Calculated properties

## Nb8Ni3Au [C2/m]
DFT-HSE06 results
E_f: -0.08 eV atom⁻¹

## Lu4CSeS [Imma]
MS-B86bl results
remark: doubtful: it includes the strain energy of another functional's geometry
E_f: -1.09 eV atom⁻¹

## Au3Li4 [Immm]
DFT-PBEsol results
E_f: -0.49 eV atom⁻¹

## FeCoGa [I4mm]
RPA@PBEsol results
remark: doubtful: it includes the strain energy of another functional's geometry
E_f: -0.13 eV atom⁻¹

## MnSeO5 [C2/c]
DFT-r2SCAN results
E_f: -1.09 eV atom⁻¹

## FrRb2TaTe4 [I-42m]
DFT-HSE06 results
E_f: -0.89 eV atom⁻¹

## TiV5C4 [P4/m]
RPA@r2SCAN results
E_f: -0.38 eV atom⁻¹

## RuPtPdCu [F-43m]
DFT-r2SCAN results
E_f: 0.16 eV atom⁻¹